HSE06 gives an anti-K2NiF4-type K4OBr2(100) slab (10.2 Å slab) an electron affinity of 1.31 eV.
r2SCAN predicts that an orthorhombic ZnSe(010) slab [Pmmn] (12.3 Å slab) has an electron affinity of 3.68 eV. Experiment gives ZnSe (F-43m) an electron affinity of 4.09 eV (approximate value).